HSE06+D3 run on C4H10N4O2 (P-1) (remark: doubtful) finished: hole effective mass m_h* harmonically averaged over directions = 6.692 m0
r²SCAN+D3(BJ) run on krypton (Im-3m) finished: effective mass of electrons = 0.48 m0; vs measured: Kr (solid, Fm-3m): electron mass 0.5 m_e (from Wannier series of methyl iodide impurity, impurity absorption spectra)